First-principles data

α-cristobalite SiO2(101) with a single-silanol density of 4.9 nm⁻², band of the antisymmetric C-H stretch of CH3 bonded to C (2 modes per cell) at the reacting site after the step O-SiMe3* + ZnEt2 → O-ZnEt* + SiMe3Et (earlier: SiMe3(NMe2) binds at O-H and loses NMe2 as HNMe2), A_cell = 1.6 nm² | PBEsol (remark: not checked against measurements; the product may have lower forms; rough, from few k-points) | IR intensity per cell summed over both in-plane directions: 16 km/mol